Fe2PtNi [Pmmm], (110) surface, 4.3 Å film; DFT (PBE); N(E) within ~0.2 eV of EF: 1.105 states/eV per atom; spin polarisation in the vicinity of the Fermi level: -65.27 %; largest atomic spin magnetic moment: 3.044 μ_B
molybdenum rhenium sulfide (MoReS4) [Pm]; DFT (PBE); N(E) within ~0.2 eV of EF: 0.468 states/eV per atom
Ir2P [Fm-3m], (111) surface, 12.9 Å film; RPBE; N(E) within ~0.2 eV of EF: 0.409 states/eV per atom
Ta-Mo-Co compound Ta2MoCo [Fm-3m], (110) facet, film 4.5 angstroms in thickness; rev-vdW-DF2; N(E) within ~0.2 eV of EF: 1.339 states/eV per atom; largest atomic spin magnetic moment: 0.000 μ_B
tungsten molybdenum indium arsenide (WMoIn2As2) [C2/m], (100) facet, film 14.0 angstroms in thickness; DFT (PBE); N(E) within ~0.2 eV of EF: 0.645 states/eV per atom
Ta-W-Mo compound TaWMo [Fmm2]; DFT (PBE); N(E) within ~0.2 eV of EF: 0.464 states/eV per atom; mean magnitude of the group velocity on the Fermi surface: 7.901 10⁵ m/s
Ge2SiC [P3m1]; DFT (r2SCAN); N(E) within ~0.2 eV of EF: 0.119 states/eV per atom
lithium iron oxide (LiFeO2) [R-3m]; DFT (PBEsol); N(E) within ~0.2 eV of EF: 0.771 states/eV per atom; mean magnitude of the group velocity on the Fermi surface: 0.518 10⁵ m/s; spin polarisation in the vicinity of the Fermi level: -100 %; largest atomic spin magnetic moment: 0.871 μ_B; vs experiment: LiFeO2 (tetragonal, I41/amd): ordered moment = 4.5 μB (for Fe, 77 K)
Co-Ni-Al compound CoNi2Al3 [P-3m1]; DFT (LDA); N(E) within ~0.2 eV of EF: 0.646 states/eV per atom
niobium nitride (NbN), (10-10)-oriented film, thickness ~8 Å, Ta replacing the outermost Nb atoms; DFT (PBE); N(E) within ~0.2 eV of EF: 0.486 states/eV per atom
Li-Ag-Cd compound LiAg2Cd, (110)-oriented film, thickness ~9 Å, Zn replacing the outermost Cd atoms; DFT (PBEsol) (remark: doubtful); N(E) within ~0.2 eV of EF: 0.396 states/eV per atom
BaSi2 [P6/mmm], (11-20) surface, 10.2 Å film; DFT (PBEsol); N(E) within ~0.2 eV of EF: 0.331 states/eV per atom